DFT results

| Crystal | Symmetry | System | experiment | Functional | Calculated minimum vertical band gap [eV] |
|---|---|---|---|---|---|
| Ag2Al2SeS3 | C2 | - | - | DFT-r2SCAN | 2.318 |
| anatase-type tin(IV) oxide | - | - | SnO2 (rutile, P42/mnm): band gap = 3.6 eV (direct, low temperature) | r2SCAN50 | 7.560 |
| Sc2GeSb2Te7 | P-3m1 | biaxially strained by +2% in the (0001) plane | - | DFT-HSE06 | 0.866 |
| InGa5Sb6 | R3 | biaxially strained by +1% in the (0001) plane | - | r2SCAN0 | 1.214 |
| Al4BAs5 | R3m | - | - | DFT-PBEsol | 0.355 |
| LaBi4AgS8 | R3m | using the LaIn4AgS8 cell parameters | - | MVS | 1.868 |
| CdTiN2 | R-3m | - | - | DFT-PBEsol | 1.119 |
| Pb2MgSe2Te | Immm | - | - | evGW0@r2SCAN | 1.823 |